First-principles data

Crystal & Space group & Functional & net spin moment [μ_B/atom] \\
\hline
Cd1 Cu2 O2 & C222, No. 21 & HSE & 0.00 \\
K2 Mg1 O6 Te2 & R-3m, No. 166 & r2SCANh & 0.00 \\
Ca2 Sn1 & Pnma, No. 62 & r²SCAN & 0.00 \\
Sb2 Te3 & C2/m, No. 12 & rev-vdW-DF2 & 0.00 \\
Ba1 Si4 Y1 & P6/mmm, No. 191 & GGA-PBE & 0.00 \\
Al1 S4 Si1 & C2/m, No. 12 & r²SCAN & 0.00 \\
Cl3 Na1 & R-3m, No. 166 & r²SCAN & 0.00 \\
CsScO2 & P63/mmc & r2SCAN+rVV10 & 0.00 \\
Pd1 Te4 Y5 & Cmcm, No. 63 & r²SCAN & 0.00 \\
Al11 Re2 W2 & P-1, No. 2 & r²SCAN & 0.00 \\
Li1 Na1 O2 Zn1 & C2/m, No. 12 & r²SCAN & 0.00 \\
VO(AsO4) & Pnma & r²SCAN & 0.00 \\